Simulation summary

- intermetallic Sr₃Al₂Sn₂ (#71), r2SCAN-relaxed structure, a < b < c: HSE06 ρλ along the a axis at constant λ 30.0 ×10⁻¹⁶ Ω m², b-axis ρ₀λ figure of merit in the constant-mean-free-path approximation 36.0 ×10⁻¹⁶ Ω m², c-axis ρ₀λ figure of merit in the constant-mean-free-path approximation 281 ×10⁻¹⁶ Ω m², resistivity-mean free path product ρλ in the constant-λ approximation (from the orientationally averaged conductivity) 46.4 ×10⁻¹⁶ Ω m²
- α-PbO₂-type TiO₂ supercell (16 formula units) containing 1 Mg on the Ti sublattice and 1 oxygen vacancy, minimum-energy configuration among those examined, at zero applied stress: r²SCAN+rVV10 (remark: this method missed its lab check; these methods wrongly put other TiO2 phases below rutile; the α-PbO2-type cell's phonons weren't tested) relative phase energy E − E(rutile) 3.0 meV per formula unit
- gas-phase reaction Ti(NMe2)4 + H2S → Ti(NMe2)3(SH) + HNMe2: ωB97M(2)//PBE0-D3(BJ) (remark: not checked against measurements; the barrier from the reactants' complex may be much higher) single-step enthalpy barrier at 298 K from separated reactants 2.0 kJ mol⁻¹
- CH(ads) on Mo(111), A = 1.2 nm²: optB88-vdW//rev-vdW-DF2 (remark: the surface itself rearranges; at best metastable in rev-vdW-DF2; lies above a mixture of thinner and denser layers in rev-vdW-DF2) average formation energy per adsorbate with respect to CH₄ and H₂ gases, 9.2 adsorbates/nm² 0.83 eV